First-principles data

formula	space group	method	remark	highest-frequency Γ mode without LO–TO splitting [1/cm]
ordered Zn₀.₂₅Cd₀.₇₅Te	Pm3̄m, No. 221	PBEsol	without LO-TO splitting	137